First-principles data

DFT-PBEsol predicts that a W-on-Ta substitution in CoRuTaTi (Pmmm, #47) (1 out of 8) has a density of states within about 0.4 eV of the Fermi energy of 0.869 states/eV per atom, a spin polarization P close to the Fermi level of 8.87 %, a total magnetic moment per cell of 12.56 Bohr magnetons and a largest on-site spin moment of 1.290 Bohr magnetons.

DFT-PBEsol predicts that a Zr-on-Ti substitution in NTaTi (P3m1, #156) (x_Zr = 25%) has a density of states within about 0.4 eV of the Fermi energy of 0.347 states/eV per atom.

DFT-PBEsol predicts that a neutral Pd vacancy (site 3 of 4) in PtPd9Au2 (P4/mmm) (24-atom cell) has a density of states within about 0.4 eV of the Fermi energy of 1.476 states/eV per atom.

DFT-PBEsol predicts that a neutral vacant Ge site (site 1 of 3) in AgGe₄Ir₃Sr₂ (C222, #21) (30-atom host supercell) has a density of states within about 0.4 eV of the Fermi energy of 0.577 states/eV per atom.

DFT-HSE06 predicts that AsHf (Cmcm, #63) has a density of states within about 0.4 eV of the Fermi energy of 0.329 states/eV per atom.

DFT-r2SCAN predicts that Zn substituting for Cr (site 2 of 3) in Cr2Se3 (P-31c) (1 in 16) has a density of states within about 0.4 eV of the Fermi energy of 0.223 states/eV per atom, a total magnetic moment per cell of 44.05 Bohr magnetons and a largest on-site spin moment of 3.151 Bohr magnetons.

DFT-PBEsol gives a Mo-on-Mn substitution in Al₂Au₃Mn (C2/m, #12) (1 out of 6) (remark: not the ground state; doubtful) a density of states within about 0.4 eV of the Fermi energy of 0.391 states/eV per atom, a spin polarization P close to the Fermi level of -8.48 %, a total magnetic moment per cell of 17.47 Bohr magnetons and a largest on-site spin moment of 3.829 Bohr magnetons.

DFT-HSE06 gives a Cu-on-Nb substitution in C15 Cr₂Nb (Fd3̄m, #227) (1 out of 8) a density of states within about 0.4 eV of the Fermi energy of 0.518 states/eV per atom.